Computed values

We ran r2SCAN meta-GGA on Si(SeO3)2 (P21/c, No. 14) (at 300 K) and found that its median phonon group velocity (heat-carrying modes, κ_max direction) is 2.6 km/s and its median relaxation time τ of the heat carriers in the direction of maximum thermal conductivity is 15 ps.